Sr<sub>2</sub>PbSnO<sub>6</sub> (space group P4/mmm), at 5 GPa
functional: PET-OMat-S (machine-learned potential)
volume: 14.3 Å³ per atom